Computed values

According to DFT-r2SCAN, Mg2Pt5Ge (Cmmm, no. 65) has a heat of formation of -0.7 eV atom⁻¹.
At the DFT-r2SCAN level, the (100) surface of Ta2NbPd3 (Pmma) shows a surface formation energy of 2.2 J/m2.
At the DFT-r2SCAN level, the (-111) surface plane of Lu17Al6TcO36 (P1, no. 1) shows a surface formation energy of 1.7 J/m2.
At the DFT-r2SCAN level, Ta27S50 (P1, no. 1) shows an atomic volume of 19 Å³ per atom.